DFT results

## short-circuited SrRuO$_{3}$/PbTiO$_{3}$/SrRuO$_{3}$ (001) capacitor with a tetragonal P4mm film and SrO-terminated electrodes, 17 cation planes thick, ending in TiO2, cubic perovskite SrRuO3 strained to fit the film, abrupt single-domain model, with Sn in place of all the outermost cations at its top interface, polarized away from the top interface
LDA on r²SCAN+rVV10 geometries results
remark: not checked against measurements; sensitive to spin; carriers spilled into the film in r2SCAN+rVV10, so barriers and fields reflect a pinned band edge, not the interface
out-of-plane electric field in the film (negative if it opposes the polarization): -3.6 MV/cm

## a shorted capacitor of tetragonal (P4mm) BaTiO3 (001) between Rh-ended RhAl(001) electrodes, 17 cation planes thick, ending in BaO, CsCl-type RhAl strained to fit the film, abrupt single-domain model
LDA on r²SCAN+rVV10 geometries results
remark: not checked against measurements; the electrode is strained by up to 5.7%; a band edge may be pinned at the Fermi level
out-of-plane electric field in the film (negative if it opposes the polarization): 0.2 MV/cm

## a shorted capacitor of wurtzite AlN (0001) between Mo(110) electrodes, 10 cation planes thick, bcc Mo strained to fit the film, abrupt single-domain model
r²SCAN+rVV10 results
remark: not checked against measurements
out-of-plane electric field in the film (negative if it opposes the polarization): 2.9 MV/cm

## a shorted capacitor of polar (Pca21) Hf0.5Zr0.5O2 (001) between W(001) electrodes, 8 cation planes thick, ordered alloy, bcc W strained to fit the film, abrupt single-domain model, polarization counted from cubic fluorite
r²SCAN+rVV10 results
remark: not checked against measurements; the electrode is strained by up to 5.2%
out-of-plane electric field in the film (negative if it opposes the polarization): 1.1 MV/cm

## wurtzite Al$_{0.67}$Sc$_{0.33}$N(0001) film sandwiched between two Pt(001) electrodes under short-circuit boundary conditions, MFM stack with abrupt interfaces, single-domain FE of 8 cation layers, lower-fraction cation in ordered zigzag chains, FCC platinum strained to the FE lattice
LDA on r²SCAN+rVV10 geometries results
remark: not checked against measurements; the electrode is strained by up to 5.8%
out-of-plane electric field in the film (negative if it opposes the polarization): 1.0 MV/cm

## a shorted capacitor of wurtzite GaN (0001) between Zr(0001) electrodes, 8 cation planes thick, hcp Zr strained to fit the film, single domain
PBEsol on r²SCAN+rVV10 geometries results
remark: not checked against measurements; an electrode reconstructed; an interface reacted
out-of-plane electric field in the film (negative if it opposes the polarization): 6.5 MV/cm

## short-circuited ZrB$_{2}$(0001)/Pca2_1-HfO$_{2}$(001)/ZrB$_{2}$(0001) heterostructure with each electrode terminated by its B plane, 8 cation layers thick, AlB$_{2}$-type ZrB$_{2}$ strained to match the film, abrupt interfaces, single domain, polarization referenced to cubic fluorite
PBEsol on r²SCAN+rVV10 geometries results
remark: not checked against measurements
out-of-plane electric field in the film (negative if it opposes the polarization): 3.9 MV/cm

## wurtzite AlN(0001) capacitor with shorted VN(110) electrodes, 8 cation layers, mismatch taken up by straining the rock-salt VN, abrupt interfaces, no domain walls
RPBE on r²SCAN+rVV10 geometries results
remark: not checked against measurements; the electrode is strained by up to 7.3%; an electrode reconstructed
out-of-plane electric field in the film (negative if it opposes the polarization): -2.7 MV/cm

## short-circuited TiN(111)/Pca2_1-Hf$_{0.5}$Zr$_{0.5}$O$_{2}$(001)/TiN(111) heterostructure with each electrode terminated by its Ti plane, 8 cation planes thick, ordered alloy, at +2% biaxial strain, rock-salt TiN strained to fit the film, abrupt single-domain model, polarization counted from cubic fluorite
r²SCAN+rVV10 results
remark: not checked against measurements; a band edge is near the Fermi level in r2SCAN+rVV10, so carriers may spill into the film
out-of-plane electric field in the film (negative if it opposes the polarization): -2.9 MV/cm

## wurtzite-structured AlN(0001) thin film with titanium-terminated TiB$_{2}$(0001) top and bottom electrodes shorted together, 8 cation planes in the film, lattice mismatch taken up by straining the AlB$_{2}$-type TiB$_{2}$, sharp-interface monodomain model
LDA on r²SCAN+rVV10 geometries results
remark: not checked against measurements
out-of-plane electric field in the film (negative if it opposes the polarization): 10.6 MV/cm

## wurtzite AlN(0001) film sandwiched between two Au(111) electrodes under short-circuit boundary conditions, 8 cation layers, fcc gold pseudomorphic to the film, single ferroelectric domain, abrupt junctions
r²SCAN+rVV10 results
remark: not checked against measurements; the electrode is strained by up to 6.6%
out-of-plane electric field in the film (negative if it opposes the polarization): -6.3 MV/cm

## wurtzite Al$_{0.67}$Sc$_{0.33}$N(0001) film sandwiched between two Al(001) electrodes under short-circuit boundary conditions, MFM stack with abrupt interfaces, single-domain FE of 8 cation layers, lower-fraction cation in ordered zigzag chains, FCC aluminum strained to the FE lattice
LDA on r²SCAN+rVV10 geometries results
remark: not checked against measurements; an electrode reconstructed
out-of-plane electric field in the film (negative if it opposes the polarization): 3.1 MV/cm

## short-circuited Mo(110)/Hf$_{0.5}$Zr$_{0.5}$O$_{2}$(001)/Mo(110) capacitor with a polar Pca2_1 film, film: ordered alloy of 8 cation planes, biaxial strain: +1%, electrodes: bcc Mo strained to the film, interfaces: abrupt, single domain, P reference: cubic fluorite
LDA on r²SCAN+rVV10 geometries results
remark: not checked against measurements
out-of-plane electric field in the film (negative if it opposes the polarization): -2.0 MV/cm

## polar o-phase (Pca21) Hf$_{0.5}$Zr$_{0.5}$O$_{2}$ (111) layer between two grounded Cr (111) contacts, single-domain ordered-alloy slab with 6 cation planes, bcc chromium strained to fit it, atomically abrupt interfaces, polarization measured from the cubic fluorite structure
PBEsol on r²SCAN+rVV10 geometries results
remark: not checked against measurements; the electrode is strained by up to 6.0%; sensitive to spin
out-of-plane electric field in the film (negative if it opposes the polarization): 2.4 MV/cm

## short-circuited Ru(0001)/Hf$_{0.5}$Zr$_{0.5}$O$_{2}$(111)/Ru(0001) capacitor with a polar Pca2_1 film, 6 cation planes thick, ordered alloy, at -2% biaxial strain, hcp Ru strained to fit the film, abrupt single-domain model, polarization counted from cubic fluorite
TASK on r²SCAN+rVV10 geometries results
remark: not checked against measurements
out-of-plane electric field in the film (negative if it opposes the polarization): 1.7 MV/cm

## polar tetragonal (P4mm) BaTiO$_{3}$(001) slab between the (001) faces of two short-circuited platinum electrodes, film: 17 cation layers, termination: BaO, biaxial strain: -2%, electrodes: Pt (fcc) strained to the film, model: abrupt single-domain
TASK on r²SCAN+rVV10 geometries results
remark: not checked against measurements
out-of-plane electric field in the film (negative if it opposes the polarization): 1.4 MV/cm

## a shorted capacitor of tetragonal (P4mm) PbZr0.5Ti0.5O3 (001) between Cu(001) electrodes, 17 cation planes thick, ending in (Zr,Ti)O2, ordered alloy, fcc Cu strained to fit the film, abrupt single-domain model
LDA on r²SCAN+rVV10 geometries results
remark: not checked against measurements; a band edge may be pinned at the Fermi level
out-of-plane electric field in the film (negative if it opposes the polarization): -3.0 MV/cm

## polar tetragonal (P4mm) PbTiO$_{3}$(001) slab between the (001) faces of two short-circuited platinum electrodes, film: 17 cation layers, termination: PbO, biaxial strain: -1%, electrodes: Pt (fcc) strained to the film, model: abrupt single-domain
PBEsol on r²SCAN+rVV10 geometries results
remark: not checked against measurements
out-of-plane electric field in the film (negative if it opposes the polarization): -1.1 MV/cm

## polar tetragonal (P4mm) KNbO$_{3}$(001) slab between the (001) faces of two short-circuited platinum electrodes, 17 cation planes thick, ending in KO, fcc Pt strained to fit the film, abrupt single-domain model
LDA on r²SCAN+rVV10 geometries results
remark: not checked against measurements; a band edge may be pinned at the Fermi level
out-of-plane electric field in the film (negative if it opposes the polarization): -2.4 MV/cm

## a shorted capacitor of polar (Pca21) ZrO2 (111) between Si-ended CoSi2(111) electrodes, 6 cation planes thick, fluorite-type CoSi2 strained to fit the film, abrupt single-domain model, polarization counted from cubic fluorite
LDA on r²SCAN+rVV10 geometries results
remark: not checked against measurements
out-of-plane electric field in the film (negative if it opposes the polarization): 0.7 MV/cm

## wurtzite-structured Al$_{0.67}$Sc$_{0.33}$N(0001) thin film with titanium-terminated TiB$_{2}$(0001) top and bottom electrodes shorted together, abrupt-interface single-domain slab with 8 cation planes, minority cations forming ordered zigzag chains, film lattice imposed in plane on AlB$_{2}$-type TiB$_{2}$
PBEsol in Quantum ESPRESSO on r²SCAN+rVV10 geometries results
remark: not checked against measurements; the electrode is strained by up to 6.8%; sensitive to spin
out-of-plane electric field in the film (negative if it opposes the polarization): 5.9 MV/cm

## short-circuited Ir(111)/ZrO$_{2}$(001)/Ir(111) capacitor with a polar Pca2_1 film, thickness 8 cation planes, fcc-Ir strained in plane to the ferroelectric, atomically sharp interfaces, monodomain, polarization with respect to the cubic fluorite phase
r²SCAN+rVV10 results
remark: not checked against measurements; the electrode is strained by up to 6.2%
out-of-plane electric field in the film (negative if it opposes the polarization): -1.7 MV/cm

## polar tetragonal (P4mm) PbZr$_{0.5}$Ti$_{0.5}$O$_{3}$(001) slab between the (001) faces of two short-circuited aluminum electrodes, 17 cation planes thick, ending in PbO, ordered alloy, fcc Al strained to fit the film, abrupt single-domain model
LDA on r²SCAN+rVV10 geometries results
remark: not checked against measurements; an electrode reconstructed; a band edge may be pinned at the Fermi level
out-of-plane electric field in the film (negative if it opposes the polarization): -1.8 MV/cm

## a shorted capacitor of wurtzite AlN (0001) between VO2-ended SrVO3(001) electrodes, 8 cation planes thick, cubic perovskite SrVO3 strained to fit the film, abrupt single-domain model
r²SCAN+rVV10 results
remark: not checked against measurements; an electrode reconstructed; sensitive to spin
out-of-plane electric field in the film (negative if it opposes the polarization): -9.4 MV/cm